[PBEsol on HSE06 geometries] rutile titanium(IV) oxide (P4_2/mnm), point defect Tc_{Ti}, charge -1, spin 1, about D2h symmetry, nucleus: Ti with 6 O at 1.93 to 1.99 Å, 3.58 Å from the atom with the most spin, mean of 4 alike (remark: hardly checked against measurements for such a metal; much of the isotropic part may be the PAW potential's error; the orbital term is left out, and may be large): isotropic ⁴⁷Ti hyperfine coupling a = -0.20 MHz